low-density a-InGaZnO4 model with ρ = 5.24 g·cm⁻³, In atom (neighbours O at 2.02, 2.11, 2.11 and 2.19 Å; nearest metal Ga at 3.12 Å; 1.82 Å from the defect) at an O vacancy with one H 4.1 Å away (charge 0; as H on metal; the missing O was bonded to 2 In and 1 Zn; the metals nearest to the vacant site are In at 1.8 Å, In at 1.9 Å, Zn at 2.2 Å, Zn at 2.5 Å and In at 3.5 Å) by HSE06 on r2SCAN geometries (remark: not checked against measurements; a learned potential made the glass; this method's Ga and In couplings were 30 to 70% too small in two measured radicals; the isotropic part lacks core polarization; this form is never the stable one in HSE06) → ¹¹⁵In isotropic hyperfine coupling constant 605 MHz, ¹¹⁵In hyperfine coupling tensor principal component (smallest in magnitude) 557 MHz, ¹¹⁵In HFCC (intermediate-magnitude principal component) 563 MHz, ¹¹⁵In hyperfine coupling tensor principal component (largest in magnitude) 696 MHz